CHGNet 0.3.0 (machine-learned potential) gives Co2B (I4/mcm) (remark: without LO-TO splitting) a top optical phonon of 411 cm-1.
DD-r2SCANH gives ZnCdCaS3 (Cm) a calculated smallest direct gap of 3.854 eV.
WC predicts that RbCsO2Cl (Cm) (remark: doubtful: it includes the strain energy of another functional's geometry) has an energy of formation of -1.26 eV/atom.
PET-MAD-S 1.6 (machine-learned potential) predicts that VMo2HfC4 (P4/mmm) has an energy of formation of -0.33 eV/atom.